First-principles data

Q: What does PBE0-D3(BJ) give for the gas-phase reaction HfMe2 → HfMe + Me?
A: The Hf-C distance to the leaving ligand in the reactant is 2.151 Å, the total Wiberg-Mayer bond order to the leaving ligand is 0.95, the relaxed force constant of the bond that breaks is 190 N/m, the Bader charge on the leaving ligand in the reactant is -0.58 e and the electronic dissociation energy to unrelaxed fragments is 355 kJ/mol.

Task: estimate the PBE0-D3(BJ) result for the gas-phase reaction HfPh(OMe)3 → Hf(OMe)3 + Ph.
Answer: Hf-C distance to the leaving ligand in the reactant 2.226 Å, total Wiberg-Mayer bond order to the leaving ligand 0.77, relaxed force constant of the bond that breaks 196 N/m, Bader charge on the leaving ligand in the reactant -0.60 e and electronic dissociation energy to unrelaxed fragments 387 kJ/mol